Simulation summary

We ran GFN1-xTB (tight binding) on InGaN2 (space group P3m1) (-1.5% biaxial strain in the (0001) plane) and found that its strain energy is 3.454 meV atom⁻¹ and its half-trace of the in-plane stress tensor (compression negative) is -2.529 GPa.

When an ultrathin sheet of tungsten ditelluride (WTe2) (+1.6% uniaxial strain in its plane, at right angles to a shortest lattice vector) is calculated with PW91, the strain energy is 2.375 meV atom⁻¹ and the in-plane uniaxial stress (+ tensile, − compressive) is 1.294 N/m.

We ran PET-OMat-S (machine-learned potential) on YScSi2O7 (space group C2) (+1.5% biaxial strain in the (001) plane) and found that its strain energy is 3.577 meV atom⁻¹ and its half-trace of the in-plane stress tensor (compression negative) is 3.067 GPa.

When CeRu2Si2 (space group I4/mmm) (-0.5% biaxial strain in the (001) plane) is calculated with PBE, the strain energy is 0.889 meV atom⁻¹ and the half-trace of the in-plane stress tensor (compression negative) is -1.466 GPa.

We ran PET-OMat-S (machine-learned potential) on NiPtF6 (space group R-3) (+0.75% biaxial strain in the (0001) plane) and found that its strain energy is 0.196 meV atom⁻¹ and its half-trace of the in-plane stress tensor (compression negative) is 0.316 GPa.

We ran optB86b-vdW on cubic lanthanum aluminate (-1% biaxial strain in the (001) plane) and found that its strain energy is 2.912 meV atom⁻¹ and its half-trace of the in-plane stress tensor (compression negative) is -4.102 GPa.

When Cd2STe (space group Cm) (+2% biaxial strain in the (010) plane) is calculated with PET-OMAD-S+D3(BJ) (machine-learned potential), the strain energy is 5.520 meV atom⁻¹ and the half-trace of the in-plane stress tensor (compression negative) is 1.532 GPa.

When Ba2ZrPbO6 (space group P4/mmm) (+2.4% biaxial strain in the (001) plane) is calculated with PBEsol, the strain energy is 15.47 meV atom⁻¹ and the half-trace of the in-plane stress tensor (compression negative) is 6.526 GPa.